First-principles data

According to r2SCAN+rVV10, oxygen-deficient antipolar Pbca HfO2 with cation fractions of 6.25% Al and 6.25% Gd compensated by vacancies at 3.12% of the oxygen positions (no applied stress, one SQS realization with cell contents Hf28Al2Gd2O62) has an effective coordination number of Al of 5.4, a mean bond length of Al of 1.930 Å, an effective coordination number of Hf of 6.6, a mean bond length of Hf of 2.122 Å, an effective coordination number of Gd of 6.3 and a mean bond length of Gd of 2.300 Å.
According to r2SCAN+rVV10, cubic (B1) Al0.75Sc0.25N with 2.08% cation-site Ca and 2.08% anion-site O substitution (no applied stress, one SQS realization with cell contents Al35Sc12CaN47O) has an effective coordination number of Al of 5.8, a mean bond length of Al of 2.057 Å, an effective coordination number of Sc of 5.9, a mean bond length of Sc of 2.156 Å, an effective coordination number of Ca of 5.9 and a mean bond length of Ca of 2.222 Å.
According to r2SCAN+rVV10, vacancy-compensated Al-doped Pca2₁ HfO2, Al on 12.5% of cation sites and vacancies on 3.12% of O sites (epitaxially strained to the (111) plane of the polar phase at -2% biaxial strain, in its own lowest-energy orientation, single Hf28Al4O62 SQS) has an effective coordination number of Al of 4.9, a mean bond length of Al of 1.880 Å, an effective coordination number of Hf of 6.4, a mean bond length of Hf of 2.103 Å, an effective coordination number of O of 3.2 and a mean bond length of O of 2.071 Å.
At the r2SCAN+rVV10 level, ZrO2 in the tetragonal P42/nmc structure with Al replacing 12.5% of the cations, charge-balanced by vacancies on 3.12% of the O sites (epitaxially strained to the (001) plane of the polar phase at -2% biaxial strain, in its own lowest-energy orientation, single Zr28Al4O62 SQS) (remark: the tetragonal cell is distorted, and is tetragonal only on average) shows an effective coordination number of Al of 4.2, a mean bond length of Al of 1.816 Å, an effective coordination number of Zr of 6.6, a mean bond length of Zr of 2.138 Å, an effective coordination number of O of 3.1 and a mean bond length of O of 2.082 Å.
According to r2SCAN+rVV10, layered hexagonal AlN co-doped with 16.7 cat% Zn and 16.7 cat% Hf, held flat (in-plane lattice fixed to that of wurtzite (0001) at +2% biaxial strain, one Al32Zn8Hf8N48 special quasirandom structure) has an effective coordination number of Al of 3.7, a mean bond length of Al of 1.885 Å, an effective coordination number of Zn of 3.7, a mean bond length of Zn of 1.997 Å, an effective coordination number of Hf of 4.4 and a mean bond length of Hf of 2.052 Å.
According to r2SCAN+rVV10, AlN with 6.25% cation-site Si doping compensated by 2.08% cation-site vacancies in the layered-hexagonal (h-BN-type) phase, layers held planar (in-plane lattice fixed to that of wurtzite (0001) at -1% biaxial strain, one Al44Si3N48 special quasirandom structure) has an effective coordination number of Al of 3.4, a mean bond length of Al of 1.800 Å, an effective coordination number of Si of 3.6, a mean bond length of Si of 1.699 Å, an effective coordination number of N of 3.3 and a mean bond length of N of 1.792 Å.
At the r2SCAN+rVV10 level, hexagonal Al0.75Sc0.25N (layered, basal planes fixed flat) with site occupancies of 8.33% Ti (cation) and 8.33% C (anion) (no applied stress, one SQS realization with cell contents Al32Sc12Ti4C4N44) shows an effective coordination number of Al of 4.5, a mean bond length of Al of 1.977 Å, an effective coordination number of Ti of 4.7, a mean bond length of Ti of 2.012 Å, an effective coordination number of Sc of 4.9 and a mean bond length of Sc of 2.113 Å.
At the r2SCAN+rVV10 level, layered hexagonal AlN co-doped with 2.08 cat% Li and 4.17 cat% Si, held flat (no applied stress, one SQS realization with cell contents Al45Si2LiN48) shows an effective coordination number of Al of 4.7, a mean bond length of Al of 1.942 Å, an effective coordination number of Si of 4.5, a mean bond length of Si of 1.832 Å, an effective coordination number of Li of 4.8 and a mean bond length of Li of 2.060 Å.
According to r2SCAN+rVV10, layered hexagonal AlN co-doped with 25 cat% Mg and 8.33 cat% W, held flat (no applied stress, one SQS realization with cell contents Al32Mg12W4N48) has an effective coordination number of Al of 4.4, a mean bond length of Al of 1.947 Å, an effective coordination number of W of 4.5, a mean bond length of W of 1.935 Å, an effective coordination number of Mg of 4.7 and a mean bond length of Mg of 2.087 Å.
At the r2SCAN+rVV10 level, Ca+Sn co-substituted AlN in the zinc blende structure (cation site fractions: Ca 25%, Sn 25%) (no applied stress, one SQS realization with cell contents Al24Ca12Sn12N48) shows an effective coordination number of Al of 3.8, a mean bond length of Al of 1.914 Å, an effective coordination number of Sn of 3.9, a mean bond length of Sn of 2.075 Å, an effective coordination number of Ca of 3.9 and a mean bond length of Ca of 2.276 Å.
At the r2SCAN+rVV10 level, Ca+Zr co-substituted Al0.75Sc0.25N in the zinc blende structure (cation site fractions: Ca 8.33%, Zr 8.33%) (no applied stress, one SQS realization with cell contents Al28Sc12Zr4Ca4N48) shows an effective coordination number of Al of 4.0, a mean bond length of Al of 1.920 Å, an effective coordination number of Sc of 3.9, a mean bond length of Sc of 2.071 Å, an effective coordination number of Ca of 4.0 and a mean bond length of Ca of 2.280 Å.
According to r2SCAN+rVV10, Li+P co-substituted AlN in the zinc blende structure (cation site fractions: Li 12.5%, P 12.5%) (no applied stress, one SQS realization with cell contents Al36Li6P6N48) has an effective coordination number of Al of 3.8, a mean bond length of Al of 1.874 Å, an effective coordination number of P of 3.6, a mean bond length of P of 1.665 Å, an effective coordination number of Li of 3.7 and a mean bond length of Li of 1.997 Å.
According to r2SCAN+rVV10, layered hexagonal AlN co-doped with 4.17 cat% Sr and 4.17 cat% Ge, held flat (no applied stress, one SQS realization with cell contents Al44Sr2Ge2N48) has an effective coordination number of Al of 4.5, a mean bond length of Al of 1.950 Å, an effective coordination number of Sr of 5.0, a mean bond length of Sr of 2.290 Å, an effective coordination number of Ge of 4.6 and a mean bond length of Ge of 1.950 Å.